Computed values

crystal  symmetry  system  theory  calculated band gap Eg [eV]
La4S2TeSeH4  C2/m  +0.8% biaxial strain in the (001) plane  r²SCAN  2.35
Sr2PtPd  Fm-3m  on the lattice of Ca2PtPd  r²SCAN  0.00
BaSrCa2As2O  I4mm  on the lattice of BaSrCa2Sb2O  MS2  1.25
Sr2ZnTe2F2  P-4m2  -  mBEEF  2.30
Au2InSnBiSb  P-4m2  -  LDA  0.00
Mg6AlSn  Amm2  -  HISS  0.00
Pb4SSeTe2  R3m  -  HSE06  1.47
Pb4STe3  C2/m  -  sX-LDA  0.86
ZnSiSe3  R-3  -  r²SCAN  1.23
WHf2S5Te  P3m1  -  vdW-DF3-opt2  0.00
IrCu5  R32  -  HSE06  0.00
Mg3Pb2HgS6  P3m1  -  B3PW91  2.51